| Compound | Symmetry | System | Method | Remark | Result |
|---|---|---|---|---|---|
| Nb₃Mo₅CN₇ | Pm, #6 | neutral vacant niobium site (Va_Nb) (site 1 of 3), 32-atom cell, from the pure elements | HSE06 | doubtful: it includes the strain energy of another functional's geometry | defect formation enthalpy ΔH_f 2.53 eV |
| Co₄Pd₃Pt₂Ni₄ | Cm, #8 | - | r2SCAN | - | DOS within ~0.4 eV of E_F 0.884 states/eV per atom; near-E_F spin polarization -68.41 %; largest single-site spin moment (m_max) 2.100 Bohr magnetons |